Simulation summary

At the HSE level, Be₂Ge₂PSb₂As (P1) shows a calculated Eg of 0.75 eV. At the HISS level, Cd₄MnS₄Se (I4̄) shows a calculated Eg of 2.34 eV.